gas-phase OA reaction Rh(C2H4)2(acac) + HF → RhH(C2H4)2(acac)F, acac: acetylacetonate by ωB97X-D3(BJ) => q(Rh) (Hirshfeld, reactant 1) 0.36 e, reacting F-H bond distance in reactant 2 0.93 Å, Mayer's bond order for the reacting fluorine-hydrogen bond in the second-listed reactant 0.97, q(F) (Hirshfeld, second reactant) -0.22 e
amorphous In-Ga-Zn oxide (In:Ga:Zn = 1:3:6), H atom (of a hydroxyl; nearest O at 0.988 and 1.68 Å; its O has Zn at 1.94 Å (which has 5 O), In at 2.19 Å (4 O), Ga at 2.32 Å (5 O)) at interstitial H (charge -1; as a hydroxyl; nearest metals Zn at 2.4 Å, Zn at 2.4 Å, Ga at 2.6 Å, In at 2.7 Å and Ga at 3.0 Å) by r²SCAN (remark: such values missed their lab check, which had only other elements; a learned potential made the glass; metals trap two of the electrons, and in HSE06 such forms are almost never as stable as charge +1; includes a lasting rearrangement of the glass) => ²H quadrupole coupling C_Q (eQV_zz/h) 0.215 MHz, EFG asymmetry parameter η 0.04
diamond-cubic Ge [Fd-3m], C on Ge's site next to N on Ge's site, at the measured lattice, charge -3, C1 symmetry by HSE06 => defect bond length d_C-N from a single-k-point calculation in the 64-site supercell 1.232 Å
hydroxylated α-Al2O3(0001), with 15.3 bridging OH per nm², C atom (in a molecule with no bond to the surface; bonded to 4 C) of intact adsorbed dicobalt hexacarbonyl tert-butylacetylene, coverage 0.73 per nm² by r2SCAN ΔSCF on r2SCAN+rVV10 geometries (remark: not checked against measurements) => core-level C 1s binding-energy shift (relative to C bonded to 4 C in gaseous CCTBA) -0.87 eV, initial-state part of the C 1s shift (relative to C bonded to 4 C in gaseous CCTBA) -0.22 eV, final-state (screening) part of the C 1s shift (relative to C bonded to 4 C in gaseous CCTBA) -0.65 eV
Pca2_1 Hf0.5Zr0.5O2 (011) slab in vacuum (8 cation layers), 1 HF adsorbed for every 37 Å² of each face, alternately stacked Hf and Zr planes, polar direction parallel to c by r2SCAN+rVV10 (remark: not checked against measurements; the bare film is only metastable; it may have no barrier to the lower form; sensitive to the arrangement of H; only metastable) => ΔIP vs. bare film (bulk VBM reference, mean of both surfaces) 1.73 eV
trivalent Si center back-bonded to two N atoms and one O atom near the Si(001)/Si4O5N2 interface, 1.9 Å into the amorphous Si4O5N2 from interface 1, total charge 0, reaction: Si-H + H2S → Si-SH + H2 by HISS + transition-state theory with a kT/h prefactor (remark: one path at one site in one model; an end point may not be fully relaxed; not checked against measurements) => base-10 logarithm of the zero-point-corrected forward rate in s⁻¹ at 125 °C -17.8, base-10 logarithm of the zero-point-corrected forward rate in s⁻¹ at 400 °C -5.0
aluminum-doped Zn2SnO4 (P4122) with Al substituting on 3.12% of Zn sites (7.7×10²⁰ cm⁻³), periodically repeated neutral dopants, site with 6 O neighbors, r2SCAN lattice constants of the pristine host, no SOC by r²SCAN (remark: not checked against measurements) => n/ND 1
Ru(EtCp)2 adsorbed on bare MgO(100), coverage 0.71 × 10¹⁴ cm⁻², molecular state by r2SCAN+rVV10 => shortest nonbonded H···Mg distance between adsorbate H and surface Mg 2.68 Å, largest change in Ru–C bond distance upon adsorption 0.017 Å
amorphous gallium zinc oxide with an atomic Ga:Zn ratio of 1:2, Zn atom (with a share of the trapped electrons; neighbours O at 1.94, 1.98 and 2.00 Å; nearest metal Zn at 2.50 Å; 1.76 Å from the defect) at an O vacancy with one H 3.9 Å away (charge -1; as H on metal; the missing O was bonded to 4 Zn; the metals nearest to the vacant site are Zn at 1.6 Å, Zn at 1.8 Å, Zn at 1.9 Å, Zn at 2.1 Å and Zn at 2.9 Å) by r²SCAN (remark: a learned potential made the glass; it may ionize in a larger cell; metals trap two of the electrons, and in HSE06 such forms are almost never as stable as charge +1) => s-electron gain inside the atomic sphere vs. the same atom with no defect 0.07
gas-phase ligand exchange between SiBr4 and In(CH3)3 to form SiBr3CH3 and In(CH3)2Br by CCSD(T)//ωB97X-D3(BJ) (remark: not checked against measurements) => ΔrH(298 K) -115.6 kJ/mol
GaAs (gallium arsenide), Au-for-Ga substitution (AuGa), spin-polarized, total moment 3 μB at charge state +1 and 2 μB at charge state 0 by r²SCAN (remark: the spin is unsure; one charge would lose its carrier to a band; such energies were too low in their lab check) => photon energy of vertical emission on electron capture at charge +1, if radiative 0.96 eV
HF2⁻-induced cleavage of the Si-C bond of SiF3-CF3 in water (cluster model of an as-deposited or plasma-treated low-k film), 3 additional explicit water molecules, 1 M etchant, associative mechanism by PBE0-D3(BJ)/SMD//B3LYP-D4 (remark: this method missed its lab check) => free energy of activation ΔG_act (25 °C, max. rise from reactants or any prior minimum) 110.6 kJ/mol, log10 of the pseudo-first-order Eyring rate constant per bond in s⁻¹ at 25 °C and 1 mol/L etchant -6.6